Simulation summary

Formula & Space group & System & Method & Result \\
\hline
hexagonal MgTl$_{3}$ & P6$_{3}$/mmc, no. 194 & uniaxial [11$\bar{2}$0] strain of +3% & WC & computed VBM–CBM gap 0.0 eV \\
S$_2$Se$_2$VW & No. 156 & (0001) in-plane biaxial strain of -2% & vdW-DF-cx & average DOS within approximately ±0.2 eV of the Fermi level 0.282 states/eV per atom; degree of spin polarisation around E$_{F}$ -25.30 %; highest spin magnetic moment among all atomic sites 0.771 μ_B \\